compound  symmetry  system  theory  remark  result
CH₃CH₂CH₂ adsorbate on Al/Cu-terminated θ-phase CuAl₂(101)  -  -  rev-vdW-DF2  this method missed its lab check  E_f (vs. CH₄(g), H₂(g)) 1.50 eV
an O vacancy near the interface of amorphous Al2O3 on bixbyite In2O3(001)  -  4.0 Å into the amorphous Al2O3 from interface 1, at a site bonded to 3 Al  HISS  one site in one model; shallow levels aren't counted; includes a wider rearrangement of the stack; a lower structure may be missing  q (stable for all EF in the bixbyite In₂O₃ gap) 2 e
wurtzite ZnO  P63mc  Fe migration by the interstitial mechanism, path: the lowest for long-range travel within one plane, charge +2  GGA-PBEsol  a rival form or path lies close; the supercell may bias an open shell's anisotropy; not checked against measurements  lowest principal component of the activation elastic dipole tensor, transition state minus the orientation average of the ground state (positive if the crystal expands) 1.7 eV; middle eigenvalue of ΔP = P_saddle − ⟨P_ground state⟩, with ⟨ ⟩ the average over orientations (positive for lattice expansion) 2.6 eV; largest principal value of the saddle-point elastic dipole tensor relative to the orientationally averaged ground-state dipole tensor (positive for lattice expansion) 4.6 eV
Si₅₂N₅₆H₁₆ supercell representing Si-rich amorphous SiN:H with 13 at% H  -  reaction Si-Si + HCl → Si-Cl + H-Si of one molecule with one Si-Si bond, attack on one representative Si center with 1 H, 2 N and 1 Si neighbors, breaking its 2.41 Å bond to Si with 3 N and 1 Si neighbors at 107°, 110° and 111° to that bond  PBE0-D3(BJ) on r2SCAN+rVV10 geometries  the glass is a bond-switching model  calculated supercell bandgap at the Γ point prior to insertion of the molecule 4.09 eV; calculated zone-centre energy gap of the cell before the neighbouring molecule reacts 4.05 eV; calculated supercell bandgap at the Γ point in the transition state 4.06 eV; calculated Eg(Γ) of the product cell 4.03 eV
clean In₀.₅Ga₀.₅As(110)  -  Ru atom (bonded to 4 O, and to As of the surface) of intact adsorbed RuO4, surface coverage 0.69 nm⁻²  r2SCAN ΔSCF on r2SCAN+rVV10 geometries  not checked against measurements; the alloy is an ordered stand-in; a bond of the surface opens; less sure for a transition metal in a compound  Ru 3d5/2 BE shift, initial-state part (reference: Ru bonded to 4 O in gas-phase RuO₄) -3.72 eV
m-hafnium dioxide  -  tellurium dopant on an oxygen site, charge -1, spin 1/2, on the O site with 3 Hf at a mean 2.08 Å, about C1 symmetry, nucleus: Hf with 7 O at 2.05 to 2.28 Å, 5.45 Å from the atom with the most spin  PBEsol on HSE06 geometries  hardly checked against measurements for such a metal; the orbital term is left out, and may be large; the isotropic part lacks core polarization  ¹⁷⁷Hf isotropic hyperfine parameter a_iso 10.7 MHz; ¹⁷⁷Hf dipolar HFC A_dip (A∥ = A_iso + 2A_dip) -0.32 MHz
fluorinated anatase TiO2(101), with 5.2 terminal F and 5.2 bridging F per nm²  -  O atom (bonded to C, and to Ti of the surface) of intact adsorbed acetylacetone (enol), coverage 0.86 per nm²  r2SCAN on r2SCAN+rVV10 geometries  a bond of the surface opens  O Bader charge (ground state) -1.15 e; q_Bader(O) with the core hole (hole charge included) -0.72 e; gain in QTAIM electron population of the adsorbate due to the core hole (exaggerates the charge transfer) 0.22
β-Si₃N₄(0001) with 6.0 Si-H and 6.0 NH per nm²  -  etch step (*N)2(*NH)SiH + H2O(g) → (*N)2SiH(OH)···*NH2 (H2O adding across the Si-N back bond (to *NH)), 1.50 nm² supercell  r2SCAN+rVV10  -  Si-O distance at the transition state (a bond that the reaction forms) 1.89 Å; N-H distance at the transition state (a bond that the reaction forms) 1.30 Å; oxygen–hydrogen separation in the transition state for the bond that breaks 1.18 Å; lower limit of the transition-state imaginary vibrational frequency 1032 cm⁻¹
rutile stannic oxide  -  tantalum–zinc defect pair (Ta_{Sn}–Zn_{Sn}), charge 0, spin 1/2, about Cs symmetry, nucleus: Ta with 6 O at 1.86 to 2.09 Å, part of the defect, 4.92 Å from the atom with the most spin  HSE  transition-metal guests' couplings missed their lab check; the PAW potential made test molecules' isotropic parts too large; the isotropic part lacks core polarization; in a test radical the isotropic part was over 25% off the all-electron value  isotropic hyperfine coupling constant of ¹⁸¹Ta 0.04 MHz
ordered Hf₀.₅Zr₀.₅O₂  Pc  yttrium–hydrogen defect pair (Y_{Zr}–Hᵢ), spin-polarized, total moment 0 μB at charge state 0 and 1 μB at charge state -1  HSE  one charge is never the lowest (negative U); the host itself traps this carrier about as well  E(0/−) - E_VBM 5.44 eV; E_CBM - E(0/−) 0.18 eV
free-standing α-Ga₂O₃ in the corundum structure (R3̄c, (101̄0) slab, thickness = 10 cation layers)  -  Miller indices referred to a 5.0 × 5.0 × 13.4 Å cell, 3 H₂O adsorbed per 67 Å² surface cell on each side  r2SCAN+rVV10  this method missed its lab check  E_surf (mean of both faces, relative to the crystal and free H2O at 0 K) 0.7 J m-2; [E(slab + n H₂O) − E(bare slab) − n E(H₂O)]/n -1.887 eV
MnCl2(10-14)  -  reaction MnBr2* → Mn vacancy + MnBr2(g) at a top Mn atom (originally bonded to 5 Cl), 1.58 nm² cell  ωB97M-V//r2SCAN+rVV10  not checked against measurements  desorption energy of the volatile etch product 3.08 eV
wurtzite aluminium nitride  -  boron–hafnium defect pair (B_{Al}–Hf_{Al}), charge 0, spin 1/2, about C1 symmetry, nucleus: Al with 4 N at 1.89 to 1.90 Å, 5.33 Å from the atom with the most spin  r2SCAN on HSE06 geometries  the isotropic part lacks core polarization  ²⁷Al isotropic hyperfine coupling constant 40.5 MHz; ²⁷Al dipolar hyperfine coupling b (A∥ = a_iso + 2b) 1.74 MHz
amorphous In-Ga-Zn-O (In:Ga:Zn = 1:3:6)  -  O atom (bonded to 2 Ga and 1 Zn; 3.39 Å from the defect) at interstitial H (charge +1; as a hydroxyl; nearest metals Ga at 2.5 Å, Zn at 2.6 Å, In at 3.0 Å, Zn at 3.0 Å and Zn at 3.1 Å)  r²SCAN  not checked against measurements; a learned potential made the glass; without the cell's charged background, about 0.2 eV higher per unit of positive charge; with the core hole its sign may differ  initial-state O 1s binding energy relative to the average for oxygen in the defect-free film -0.03 eV; O 1s binding energy shift without final-state effects, relative to the same atom in the absence of the defect 0.06 eV
B–N bond cleavage in B(NH₂)(OH)–NHB(NH₂)₂ (cluster model of BN) by aqueous HF  -  1 M etchant, 3 more waters treated explicitly, associative channel  ωB97M-V/C-PCM//B3LYP-D4  this method missed its lab check; in ωB97M-V/SMD it lies below a neighboring minimum, so is no barrier from that side  Gibbs energy ΔG of transition state 2 (transfer of hydrogen) relative to the infinitely separated reactants at 25 °C 13.0 kJ mol⁻¹; Gibbs free energy change at 25 °C from the isolated reactants to the third transition state (transfer of hydrogen) 15.8 kJ mol⁻¹
the aqueous cleavage of the B-O bond of B(OH)2-OSi(OH)3 (a cluster model of borosilicate glass) by H3PO4  -  no further explicit waters, etchant at 1 mol/L, associative path  r2SCAN-D4/SMD//B3LYP-D4  this method missed its lab check  activation free energy at 25 °C (largest rise from the reactants or any earlier minimum) 50.0 kJ mol⁻¹; common logarithm of the transition-state theory (TST) rate per bond per second in 1 molar etchant at 25 °C 4.0
decomposition of adsorbed RhCl(PF₃)₂ to adsorbed RhCl(PF₃) and adsorbed PF₃ on Rh(111) with 5.1 preadsorbed O atoms per nm²  -  1.57 nm² surface supercell  harmonic transition-state theory on RPBE//rev-vdW-DF2  the barrier may be too high, as the path starts above the reactants' lowest state; may be too fast, as any rise to the separated fragments isn't counted  log10 of the forward rate constant in s⁻¹ at 200 °C 3.2; log10 of the forward rate constant in s⁻¹ at 300 °C 4.8; log10 of the forward rate constant in s⁻¹ at 400 °C 6.0; log10 of the reactive sticking probability at 300 °C, assuming no blocking by the layer -7.0
polar o-Hf₀.₅Zr₀.₅O₂ with 3.12% of the cations replaced by Sr and 1.56% of the O sites left vacant as compensation  -  εxx = εyy = +3% referred to the polar phase's (111) plane, this phase's own lowest-energy orientation, one SQS realization, Zr₁₆Hf₁₅SrO₆₃  GGA-PBEsol  not checked against measurements  relative energy with respect to the ferroelectric Pca2_1 film 0.0 meV per formula unit
alpha-aluminium oxide  -  chlorine–fluorine defect pair (Cl_{O}–F_{O}), charge +1, spin 1/2, about C1 symmetry, nucleus: O with 4 Al at 1.77 to 2.20 Å, 2.2 Å from the atom with the most spin  r2SCAN on HSE06 geometries  this charge is never the stable one; in a test radical the isotropic part was over 25% off the all-electron value  isotropic part of the ¹⁷O hyperfine tensor -140 MHz; electron–nuclear dipolar coupling constant T for ¹⁷O (A∥ = A_iso + 2T) -13.7 MHz
InGaZnO₄ in a low-density amorphous state at 5.53 g/cm³  -  O atom (neighbours Ga at 1.83 Å (which has 4 O), Zn at 2.05 Å (4 O), In at 2.31 Å (4 O), In at 2.60 Å (6 O); 3.31 Å from the defect) at an O vacancy holding one H (charge 0; as H on metal; the missing O was bonded to 2 In and 1 Ga; nearest metals In at 1.7 Å, In at 2.1 Å, Ga at 2.9 Å, Zn at 3.0 Å and Ga at 3.1 Å)  r²SCAN  a learned potential made the glass; it may ionize in a larger cell; this form is never the stable one in HSE06  integrated s spin density within the atom's PAW sphere 0.006 electrons; p-orbital spin population in the atom's PAW sphere 0.040 electrons
HI adsorbed on ethylbenzene-precovered Mo(110) (1.7 PhEt/nm²)  -  1.75 nm² cell, PhEt: ethylbenzene  rev-vdW-DF2  this method missed its lab check on clean surfaces; an adsorbed state may be short-lived; the search may have missed a lower arrangement of the layer; the clean surface's cell may differ in width  coverage-induced change in adsorption energy from the clean surface (positive if weaker) 0.06 eV
threefold As with two Ga and one As neighbour, carrying a dangling bond, near the interface of Al₂O₃ on As-terminated GaAs(001)  -  1.2 Å into the GaAs from interface 1, the upper As-terminated (001) face of GaAs against Al2O3, total charge 0, reaction: As• + HF → As-F + H  LC-ωPBE  one path at one site in one model; the dangling bond's spin starts on another atom; the released atom ends up bonded, not free; an end point may not be fully relaxed; more than one step, with one saddle converged; the path dips below its start; not checked against measurements  forward energy barrier 2.32 eV
layered hexagonal (held flat) ZnO with Na on 4.17% of the cation sites and Al on 4.17% of the cation sites  -  stress-free, one quasi-random Zn44Na2Al2O48 cell  r²SCAN  not checked against measurements  total energy relative to the wurtzite structure 107.3 meV per formula unit
the aqueous conversion of [Al(C8H4O4)(H2O)4]⁺ (octahedral, singlet, ligand bound by 2 carboxyl O) to [Al(C8H5O4)(OH)(H2O)4]⁺ (octahedral, singlet, ligand bound by 1 carboxyl O, protonated at carboxyl O)  -  balanced by liquid water; ligand, in any protonation state: phthalate  ωB97M-V/SMD//B3LYP-D4 with 12 explicit outer waters and a learned potential's vibrations  not checked against measurements; unsure by about 10 kJ/mol  ΔG° at 25 °C 32.0 kJ mol⁻¹